With r²SCAN, we obtain for Ba8MgZn2 [C2/m] a free-carrier plasma frequency of 1.61 eV, an RMS Fermi velocity of 2.32 ×10⁵ m/s, a product of resistivity and mean free path of 46.6 ×10⁻¹⁶ Ω m², a lowest Drude plasma frequency of 1.25 eV, a ħω_p (max) of 2.03 eV and a resistivity scaling figure of merit ρλ for the best axis of 29.7 ×10⁻¹⁶ Ω m².
With r²SCAN, we obtain for the yttrium platinum silicide YPt$_2$Si [Cmcm] a free-carrier plasma frequency of 3.71 eV, an RMS Fermi velocity of 5.65 ×10⁵ m/s, a product of resistivity and mean free path of 21.8 ×10⁻¹⁶ Ω m², a lowest Drude plasma frequency of 2.97 eV, a ħω_p (max) of 4.79 eV and a resistivity scaling figure of merit ρλ for the best axis of 13.5 ×10⁻¹⁶ Ω m².
Calculations on HfAu$_4$Zn$_3$ intermetallic [P4/mmm] with r²SCAN yield a free-carrier plasma frequency of 6.11 eV, an RMS Fermi velocity of 8.08 ×10⁵ m/s, a product of resistivity and mean free path of 11.1 ×10⁻¹⁶ Ω m², a lowest Drude plasma frequency of 6.05 eV, a ħω_p (max) of 6.22 eV and a resistivity scaling figure of merit ρλ for the best axis of 10.6 ×10⁻¹⁶ Ω m².
Calculations on Mg$_4$PdAl intermetallic [I422] with r²SCAN yield a free-carrier plasma frequency of 5.74 eV, an RMS Fermi velocity of 9.23 ×10⁵ m/s, a product of resistivity and mean free path of 14.4 ×10⁻¹⁶ Ω m², a lowest Drude plasma frequency of 5.45 eV, a ħω_p (max) of 5.89 eV and a resistivity scaling figure of merit ρλ for the best axis of 13.7 ×10⁻¹⁶ Ω m².
With r²SCAN, we obtain for the palladium copper arsenide Pd$_4$Cu$_3$As$_2$ [P$\bar{3}$m1] a free-carrier plasma frequency of 5.30 eV, an RMS Fermi velocity of 7.04 ×10⁵ m/s, a product of resistivity and mean free path of 12.5 ×10⁻¹⁶ Ω m², a lowest Drude plasma frequency of 3.36 eV, a ħω_p (max) of 6.05 eV and a resistivity scaling figure of merit ρλ for the best axis of 9.69 ×10⁻¹⁶ Ω m².
Calculations on Fe14CoSi [Cmmm] with r²SCAN yield a free-carrier plasma frequency of 4.43 eV, an RMS Fermi velocity of 4.06 ×10⁵ m/s, a product of resistivity and mean free path of 12.8 ×10⁻¹⁶ Ω m², a lowest Drude plasma frequency of 4.35 eV, a ħω_p (max) of 4.59 eV and a resistivity scaling figure of merit ρλ for the best axis of 11.6 ×10⁻¹⁶ Ω m².
Calculations on Sr$_2$Ni$_2$GeN [Immm] with r²SCAN yield a free-carrier plasma frequency of 3.35 eV, an RMS Fermi velocity of 4.05 ×10⁵ m/s, a product of resistivity and mean free path of 21.5 ×10⁻¹⁶ Ω m², a lowest Drude plasma frequency of 1.11 eV, a ħω_p (max) of 4.92 eV and a resistivity scaling figure of merit ρλ for the best axis of 12.0 ×10⁻¹⁶ Ω m².
Calculations on LaNiRhGaP [P4/nmm] with r²SCAN yield a free-carrier plasma frequency of 3.72 eV, an RMS Fermi velocity of 3.93 ×10⁵ m/s, a product of resistivity and mean free path of 15.2 ×10⁻¹⁶ Ω m², a lowest Drude plasma frequency of 3.08 eV, a ħω_p (max) of 4.00 eV and a resistivity scaling figure of merit ρλ for the best axis of 13.0 ×10⁻¹⁶ Ω m².